According to GGA-PBEsol, the (101̄6) surface plane of GaHfCu₂ in P6₃/mmc, hexagonal has a surface energy per unit area of 2.13 J/m².
According to GGA-PBEsol, HgRh₄Y₃ in R3̄m, rhombohedral has a modulus of rigidity of 45 GPa and a Young's modulus E of 122 GPa.
At the r²SCAN level, YTiSi in P4/nmm shows an E_form of -0.74 eV atom⁻¹.
At the r²SCAN+rVV10 level, γ-selenium dioxide shows an incompressibility of 31 GPa.